DFT results

compound  symmetry  functional  result
triclinic AlNi2SiGe2  P1  r²SCAN  density 6.360 g/cm³; mean distance to the nearest neighbour 2.411 Å; lattice constant a 5.599 Å; lattice constant b 5.600 Å; lattice constant c 5.984 Å; mean distance from Ge to its 4 nearest neighbours 2.454 Å
tetragonal IrCoTi2As2  P-4m2  HSE  density 8.860 g/cm³; mean distance to the nearest neighbour 2.440 Å; mean distance from Ir to its 8 nearest neighbours 2.523 Å; mean distance from Co to its 8 nearest neighbours 2.424 Å
monoclinic Pt2Rh3RuIr  Cm  r²SCAN  density 16.60 g/cm³; mean distance to the nearest neighbour 2.679 Å; lattice constant a 8.608 Å; lattice constant b 3.834 Å; lattice constant c 6.078 Å; β of the conventional cell 98.17 °
Ca2Mn2CuNiAs4  I212121  r²SCAN  density 5.530 g/cm³; mean distance to the nearest neighbour 2.606 Å; lattice constant a 6.019 Å; lattice constant b 6.196 Å; lattice constant c 19.71 Å; mean distance from Cu to its 4 nearest neighbours 2.456 Å